Mg2Ag5Au5 (C2/m, no. 12); DFT (r2SCAN); unscreened plasma energy of the conduction electrons 6.93 eV; minimum Drude plasma frequency over polarization directions 6.69 eV; Q_LSP (−ε′/ε″) at 633 nm 3.2; solar absorptance at zero transmittance 18 %; visible light transmission (VLT) through a 10 nm film 48 %; hyperbolic bandwidth 0.00 eV
LaCr4Al8 (I4/mmm); DFT (r2SCAN); La 5d partial density of states at the Fermi level per eV per La atom 0.39; La 4f partial density of states at the Fermi level per eV per La atom 0.048; Cr 3d partial density of states at the Fermi level per eV per Cr atom 0.37; Al 3p partial density of states at the Fermi level per eV per Al atom 0.13
BaRh2Si2 (P21/c, no. 14); DFT (r2SCAN); elastic stiffness C46 -3.1 GPa
Cs2KPuO5 (Immm); r²SCAN+U; 5p-projected electron count per Cs site in the occupied bands 5.9; barycentre of the filled part of the Cs 5p band referenced to the valence band edge E_v -7.57 eV; 3p-projected electron count per K site in the occupied bands 6.0; barycentre of the filled part of the K 3p band referenced to the valence band edge E_v -12.60 eV; 6d-projected electron count per Pu site in the occupied bands 1.7; barycentre of the filled part of the Pu 6d band referenced to the valence band edge E_v -3.05 eV
LaSiTe3 (P21/c, no. 14); r²SCAN+rVV10; average QTAIM atomic volume of La 23.9 Å^3; average QTAIM atomic volume of Si 15.4 Å^3; average QTAIM atomic volume of Te 40.4 Å^3
Ba2Au2In (C2/c, no. 15); DFT (r2SCAN); real dielectric function ε_1(633 nm) -8.1; imaginary part of the relative permittivity at 633 nm 14
Sc2TiN3 (I4/mmm, no. 139); DFT (r2SCAN); absolute value of the nuclear quadrupole coupling constant of titanium 22.3 MHz; highest NQR transition frequency for Ti 4.77 MHz
L12 CoPd3; DFT (r2SCAN); CIELAB lightness L* 85; colour parameter a* 2; b* 0.00; C* (CIELAB color) 2
Ca4Zn (I4/mmm, no. 139); DFT (r2SCAN); formation energy per atom -0.09 eV per atom
BaCa6O(PO4)4 (R-3m, no. 166); DFT (r2SCAN); electron effective mass m* 0.65 mₑ
KNa3Zn2Ge2 (Pm, no. 6); hybrid DFT (HSE06); calculated bandgap energy 0.18 eV
Li3Ta12O31 (Pm, no. 6); DFT (r2SCAN); formation energy per atom -2.98 eV per atom
Rb3CeU2Se6 (C2/m); hybrid DFT (HSE06); calculated bandgap energy 1.04 eV
LuCu4Al (Cmmm, no. 65); DFT (r2SCAN); 5d-projected electron count per Lu site in the occupied bands 2.3; centre of gravity of the occupied Lu 5d states with respect to the Fermi energy -2.68 eV; 4f-projected electron count per Lu site in the occupied bands 14; centre of gravity of the occupied Lu 4f states with respect to the Fermi energy -5.02 eV; 3d-projected electron count per Cu site in the occupied bands 9.7; centre of gravity of the occupied Cu 3d states with respect to the Fermi energy -3.35 eV
Mg2MnVN4 (Pmn21, no. 31); DFT (r2SCAN); volume 11.8 Å³/atom
Tl2Au4S3 (Pmmn); hybrid DFT (HSE06); calculated E_g^dir 1.68 eV; calculated band gap with SOC 1.40 eV; calculated direct gap E_g,dir with spin-orbit coupling included 1.40 eV [observed: Tl2Au4S3 (phase not stated): band gap 1.63 eV (direct)]